DFT results

| compound | space group | case | functional | remark | result |
|---|---|---|---|---|---|
| tetragonal Ba3 O9 Sn2 Zr1 | P4/mmm, No. 123 | H atom occupying an O lattice site ($\mathrm{H_{O}}$) (site 1 of 4), 1 in 18 | GGA-PBEsol | - | energy of substitution 4.05 eV |
| Pt1 S8 Ta3 | - | 2D slab | GGA-PBEsol | - | workfunction 5.16 eV |
| trigonal Al3 As1 P1 Sb1 | P3m1, No. 156 | Si atom occupying an Al lattice site ($\mathrm{Si_{Al}}$) (next to 3 As and 1 Sb), 8.33% Si | r²SCAN | doubtful | net μ$_{spin}$ per cell 0.443 μ_B; maximum spin magnetic moment on a single atom 0.074 μ_B |
| LiInW2O6 | Fm-3m | - | LDA | - | density of states N(E) averaged over approximately E$_F$ ± 0.4 eV 0.227 states/eV per atom |